Simulation summary

Q: What does r2SCAN+rVV10 give for orthorhombic NpBr2Cl3 (space group Imm2, no. 44)?
A: The electrons per atom (filled shells, Np 6d) is 2.4, the electrons per atom (filled shells, Np 5f) is 3.8, the band centre from the valence band top (filled shells, Np 5f) is -0.98 eV, the electrons per atom (filled shells, Br 4p) is 5.1, the band centre from the valence band top (filled shells, Br 4p) is -1.24 eV and the electrons per atom (filled shells, Cl 3p) is 5.2.

Q: What does r²SCAN give for Fr2AgF8 (space group I4/mmm)?
A: The electrons per atom (filled shells, Ag 4d) is 8.6, the band centre from the valence band top (filled shells, Ag 4d) is -4.96 eV, the electrons per atom (filled shells, F 2p) is 5.4 and the band centre from the valence band top (filled shells, F 2p) is -2.76 eV.

Task: estimate the r²SCAN result for Sc3P (space group Cmcm).
Answer: electrons per atom (filled shells, Sc 3d) 1.9, band centre from the Fermi level (filled shells, Sc 3d) -1.43 eV, electrons per atom (filled shells, P 3p) 4.1 and band centre from the Fermi level (filled shells, P 3p) -3.80 eV

Task: estimate the r²SCAN result for rhombohedral tripotassium tetracyanocuprate (K3Cu(CN)4) (space group R3c, no. 161).
Answer: electrons per atom (filled shells, K 3p) 6.0, band centre from the valence band top (filled shells, K 3p) -12.57 eV, electrons per atom (filled shells, Cu 3d) 9.5, band centre from the valence band top (filled shells, Cu 3d) -1.31 eV, electrons per atom (filled shells, C 2p) 2.6 and band centre from the valence band top (filled shells, C 2p) -3.48 eV

Q: What does r²SCAN give for MgCu2Ge (space group Cmcm)?
A: The electrons per atom (filled shells, Cu 3d) is 9.8, the band centre from the Fermi level (filled shells, Cu 3d) is -3.43 eV, the electrons per atom (filled shells, Ge 4s) is 1.6, the band centre from the Fermi level (filled shells, Ge 4s) is -9.15 eV, the electrons per atom (filled shells, Ge 4p) is 3.8 and the band centre from the Fermi level (filled shells, Ge 4p) is -3.70 eV.

Q: What does r2SCAN+U give for monoclinic Ba2Cu2SbO6 (space group C2/m, no. 12)?
A: The electrons per atom (filled shells, Sb 5p) is 1.1, the band centre from the Fermi level (filled shells, Sb 5p) is -5.77 eV, the electrons per atom (filled shells, O 2p) is 5.2 and the band centre from the Fermi level (filled shells, O 2p) is -3.36 eV.

Task: estimate the r²SCAN result for rhombohedral BaY3(BO3)4 (space group R32, no. 155).
Answer: electrons per atom (filled shells, O 2p) 4.9 and band centre from the Fermi level (filled shells, O 2p) -2.52 eV

Task: estimate the r²SCAN result for Ca3Gd4O9 (space group R3).
Answer: electrons per atom (filled shells, Gd 5d) 1.3, band centre from the valence band top (filled shells, Gd 5d) -2.07 eV, electrons per atom (filled shells, Gd 4f) 7.1, band centre from the valence band top (filled shells, Gd 4f) -1.96 eV, electrons per atom (filled shells, O 2p) 5.0 and band centre from the valence band top (filled shells, O 2p) -1.48 eV

Task: estimate the r2SCAN+U+rVV10 result for Tl2InVBr6 (space group P-1).
Answer: electrons per atom (filled shells, Tl 6s) 2.0, band centre from the valence band top (filled shells, Tl 6s) -4.27 eV, electrons per atom (filled shells, Tl 6p) 0.8, electrons per atom (filled shells, In 5s) 1.9, band centre from the valence band top (filled shells, In 5s) -2.44 eV and electrons per atom (filled shells, In 5p) 0.9

Q: What does r2SCAN+rVV10 give for hexagonal Sr5Sb3 (space group P6_3/mcm, no. 193)?
A: The electrons per atom (filled shells, Sb 5s) is 1.8, the band centre from the Fermi level (filled shells, Sb 5s) is -9.20 eV, the electrons per atom (filled shells, Sb 5p) is 4.9 and the band centre from the Fermi level (filled shells, Sb 5p) is -2.34 eV.

Q: What does r²SCAN give for tetragonal Sr2Pt4GaAs3 (space group P-4m2, no. 115)?
A: The electrons per atom (filled shells, Pt 5d) is 9.0, the band centre from the Fermi level (filled shells, Pt 5d) is -3.64 eV, the electrons per atom (filled shells, Ga 4s) is 1.4, the band centre from the Fermi level (filled shells, Ga 4s) is -6.73 eV, the electrons per atom (filled shells, Ga 4p) is 2.2 and the band centre from the Fermi level (filled shells, Ga 4p) is -3.46 eV.

Task: estimate the r²SCAN result for hexagonal La3CoIn3Si2 (space group P-62m, no. 189).
Answer: electrons per atom (filled shells, La 5d) 2.3, band centre from the Fermi level (filled shells, La 5d) -2.26 eV, electrons per atom (filled shells, La 4f) 0.2, band centre from the Fermi level (filled shells, La 4f) -1.60 eV, electrons per atom (filled shells, Co 3d) 7.8 and band centre from the Fermi level (filled shells, Co 3d) -1.77 eV